Within DFT (r2SCAN), Mg5 Te6 Zn1 (P-31m) (+2% strain along the [0001] axis, no transverse cell relaxation) is found to have a lowest optical phonon at the zone centre (negative if imaginary) of 25.05 cm⁻¹. ordered TiIn0.5Al0.5 (I-4m2) was studied in DFT-PBEsol, where its resistivity at 300 K equals 32 μΩ cm. Within DFT (LDA), Au1 Cs1 Mg1 Se2 (Cmme) (remark: doubtful: it includes the strain energy of another functional's geometry) is found to have a formation energy of -0.9 eV per atom. Within r²SCAN0+SOC, BaPBiO6 (P312) is found to have a calculated band gap of 4.4 eV.